Formula, Space group, System, Method, Remark, Result
α-germanium, -, "point defect Fe_Ge, each chemical potential set to the energy per atom of the pure element", DFT-HSE06, an unsure finite-size correction; a hybrid suits this metal reservoir poorly; not checked against measurements, formation energy with Fermi level in mid gap 1.74 eV; most stable charge with Fermi level in mid gap -1 e; formation energy with Fermi level at valence band top (charge 0) 1.89 eV; formation energy with Fermi level at valence band top (charge -1) 2.12 eV; formation energy with Fermi level at valence band top (charge -2) 2.78 eV
cubic yttrium oxide, -, "point defect Si_i, each chemical potential set to the energy per atom of the pure element", rev-vdW-DF2 with HSE06 band edges, a lower state may be missing; an unsure finite-size correction; not checked against measurements, formation energy with Fermi level in mid gap 1.24 eV; most stable charge with Fermi level in mid gap 4 e
Cu2O, Pn-3m, "Sn on Cu's site, with the pure elements as reservoirs", DFT-HSE06, not checked against measurements, formation energy with Fermi level in mid gap 1.33 eV; most stable charge with Fermi level in mid gap 1 e; formation energy with Fermi level at valence band top (charge +1) 0.32 eV; formation energy with Fermi level at valence band top (charge 0) 1.60 eV; formation energy with Fermi level at valence band top (charge -1) 3.53 eV
ordered In0.125Al0.875N, #8, "point defect Pb_In, chemically ordered alloy, elemental reservoirs (Δμi = 0 for all species)", rev-vdW-DF2 with HSE06 band edges, not checked against measurements, formation energy with Fermi level in mid gap 2.27 eV; most stable charge with Fermi level in mid gap 1 e
BN (boron nitride), #216, "point defect Li_i, each chemical potential set to the energy per atom of the pure element", rev-vdW-DF2 with HSE06 band edges, a lower state may be missing; not checked against measurements, formation energy with Fermi level in mid gap 4.59 eV; most stable charge with Fermi level in mid gap 1 e
zinc-blende CdS, F-43m, "Ge on S's site, in the growth that favours it most, with chemical potentials relative to the elements of 0 eV for Ge and -1.61 eV for S", r²SCAN with HSE06 band edges, not checked against measurements, formation energy with Fermi level in mid gap 2.43 eV
hexagonal germanium dioxide, -, "point defect Zr_Ge, each chemical potential set to the energy per atom of the pure element", rev-vdW-DF2 with HSE06 band edges, not checked against measurements, formation energy with Fermi level in mid gap -4.60 eV; most stable charge with Fermi level in mid gap 0.00 e
α-gallium oxide, #167, "point defect K_i, each chemical potential set to the energy per atom of the pure element", r²SCAN with HSE06 band edges, a lower state may be missing; not checked against measurements, formation energy with Fermi level in mid gap 5.01 eV; most stable charge with Fermi level in mid gap 1 e
diamond cubic silicon, -, "point defect Ti_Si, each chemical potential set to the energy per atom of the pure element", rev-vdW-DF2 with HSE06 band edges, not checked against measurements, formation energy with Fermi level in mid gap 2.23 eV; most stable charge with Fermi level in mid gap 0.00 e
tetragonal zirconia, -, "point defect Cu_i, each chemical potential set to the energy per atom of the pure element", DFT-HSE06, a lower state may be missing; not checked against measurements, formation energy with Fermi level in mid gap 2.65 eV; most stable charge with Fermi level in mid gap 1 e; formation energy with Fermi level at valence band top (charge +3) -3.77 eV; formation energy with Fermi level at valence band top (charge +2) -2.61 eV; formation energy with Fermi level at valence band top (charge +1) -0.22 eV; formation energy with Fermi level at valence band top (charge -1) 10.07 eV
4H-silicon carbide, #186, "point defect Ru_Si, substitution at the 2b Wyckoff site, 4-fold coordinated by carbon, mean distance 1.89 Å, chemical potentials set to those of the pure elements", r²SCAN with HSE06 band edges, not checked against measurements, formation energy with Fermi level in mid gap 4.01 eV; most stable charge with Fermi level in mid gap 0.00 e
tetragonal lead titanate, -, "point defect Cu_Pb, each chemical potential set to the energy per atom of the pure element", DFT-HSE06, not checked against measurements, formation energy with Fermi level in mid gap 1.19 eV; most stable charge with Fermi level in mid gap 0.00 e; formation energy with Fermi level at valence band top (charge +1) 0.89 eV; formation energy with Fermi level at valence band top (charge 0) 1.19 eV; formation energy with Fermi level at valence band top (charge -1) 3.50 eV
wurtzite ZnO, P63mc, "Ta on Zn's site, with the pure elements as reservoirs", rev-vdW-DF2 with HSE06 band edges, an unsure finite-size correction; not checked against measurements, formation energy with Fermi level in mid gap -3.64 eV; most stable charge with Fermi level in mid gap 3 e
CuAu-ordered GaAlAs2, P-4m2, "interstitial F, an ordered alloy, with the pure elements as reservoirs", r²SCAN with HSE06 band edges, a lower state may be missing; not checked against measurements, formation energy with Fermi level in mid gap -3.01 eV; most stable charge with Fermi level in mid gap -1 e
1T-hafnium disulfide, -, "point defect Si_i, each chemical potential set to the energy per atom of the pure element", r²SCAN+rVV10 with HSE06 band edges, a lower state may be missing; the guest may have taken a host atom's site; not checked against measurements, formation energy with Fermi level in mid gap 0.54 eV; most stable charge with Fermi level in mid gap 2 e
rhombohedral lanthanum aluminate, -, "point defect Si_Al, each chemical potential set to the energy per atom of the pure element", r²SCAN with HSE06 band edges, not checked against measurements, formation energy with Fermi level in mid gap 0.85 eV; most stable charge with Fermi level in mid gap 1 e
rutile SnO2, P42/mnm, "interstitial Na, with the pure elements as reservoirs", r²SCAN with HSE06 band edges, a lower state may be missing; not checked against measurements, formation energy with Fermi level in mid gap -0.82 eV; most stable charge with Fermi level in mid gap 1 e
cubic SrTiO3, Pm-3m, "interstitial C, with the pure elements as reservoirs", DFT-HSE06, the perfect host is probably unstable at 0 K; a lower state may be missing; not checked against measurements, formation energy with Fermi level in mid gap 0.12 eV; most stable charge with Fermi level in mid gap 4 e; formation energy with Fermi level at valence band top (charge +4) -6.54 eV
2H-tungsten diselenide, -, "point defect Au_i, each chemical potential set to the energy per atom of the pure element", r²SCAN+rVV10 with HSE06 band edges, a lower state may be missing; not checked against measurements, formation energy with Fermi level in mid gap 2.94 eV; most stable charge with Fermi level in mid gap 1 e
zincblende zinc selenide, #216, "point defect Si_Zn, each chemical potential set to the energy per atom of the pure element", r²SCAN with HSE06 band edges, not checked against measurements, formation energy with Fermi level in mid gap 2.20 eV; most stable charge with Fermi level in mid gap 2 e
rutile magnesium fluoride, #136, "point defect As_i, each chemical potential set to the energy per atom of the pure element", rev-vdW-DF2 with HSE06 band edges, a lower state may be missing; not checked against measurements, formation energy with Fermi level in mid gap 5.94 eV; most stable charge with Fermi level in mid gap 1 e
YAG (Y3Al5O12), Ia-3d, "Ge on Al's site, on the 24d site with 4 O neighbours at a mean 1.77 Å, with the pure elements as reservoirs", rev-vdW-DF2 with HSE06 band edges, not checked against measurements, formation energy with Fermi level in mid gap 3.67 eV; most stable charge with Fermi level in mid gap 1 e
alpha-GeSe, Pnma, "Y on Ge's site, with the pure elements as reservoirs", rev-vdW-DF2 with HSE06 band edges, not converged with the cell's size; not checked against measurements, formation energy with Fermi level in mid gap -3.19 eV; most stable charge with Fermi level in mid gap 1 e
tungstenite (tungsten disulfide), #194, "point defect Cu_i, each chemical potential set to the energy per atom of the pure element", DFT-HSE06, a lower state may be missing; not checked against measurements, formation energy with Fermi level in mid gap 1.30 eV; most stable charge with Fermi level in mid gap 1 e; formation energy with Fermi level at valence band top (charge +1) 0.51 eV
hafnon (hafnium silicate), -, "point defect Ti_Si, each chemical potential set to the energy per atom of the pure element", rev-vdW-DF2 with HSE06 band edges, not checked against measurements, formation energy with Fermi level in mid gap 0.27 eV; most stable charge with Fermi level in mid gap 0.00 e
γ-InSe, R3m, "interstitial N, with the pure elements as reservoirs", rev-vdW-DF2 with HSE06 band edges, a lower state may be missing; not checked against measurements, formation energy with Fermi level in mid gap 2.28 eV; most stable charge with Fermi level in mid gap -1 e
Al7BN8, #8, "point defect As_Al, chemically ordered alloy, 4b position with a first shell of 4 N at a mean radius of 1.90 Å, each μ fixed at its elemental-phase value", rev-vdW-DF2 with HSE06 band edges, not checked against measurements, formation energy with Fermi level in mid gap 4.85 eV; most stable charge with Fermi level in mid gap 2 e
ordered Sc0.125Al0.875N, #8, "point defect Hf_Sc, chemically ordered alloy, elemental reservoirs (Δμi = 0 for all species)", rev-vdW-DF2 with HSE06 band edges, not checked against measurements, formation energy with Fermi level in mid gap 0.36 eV; most stable charge with Fermi level in mid gap 1 e
3R-molybdenum disulfide, #160, "point defect Sn_Mo, each chemical potential set to the energy per atom of the pure element", DFT-HSE06, a hybrid suits this metal reservoir poorly; not checked against measurements, formation energy with Fermi level in mid gap 5.15 eV; most stable charge with Fermi level in mid gap -1 e; formation energy with Fermi level at valence band top (charge 0) 5.58 eV; formation energy with Fermi level at valence band top (charge -1) 5.82 eV; formation energy with Fermi level at valence band top (charge -2) 6.59 eV
ordered Hf0.5Zr0.5O2, #4, "point defect C_i, chemically ordered alloy, elemental reservoirs (Δμi = 0 for all species)", r²SCAN with HSE06 band edges, a lower state may be missing; not checked against measurements, formation energy with Fermi level in mid gap 5.26 eV; most stable charge with Fermi level in mid gap 2 e
alpha-silicon nitride, -, "point defect Pd_i, each chemical potential set to the energy per atom of the pure element", rev-vdW-DF2 with HSE06 band edges, a lower state may be missing; not checked against measurements, formation energy with Fermi level in mid gap 2.49 eV; most stable charge with Fermi level in mid gap 0.00 e
B1 magnesium oxide, -, "point defect Pd_Mg, each chemical potential set to the energy per atom of the pure element", r²SCAN with HSE06 band edges, not checked against measurements, formation energy with Fermi level in mid gap 6.11 eV; most stable charge with Fermi level in mid gap 0.00 e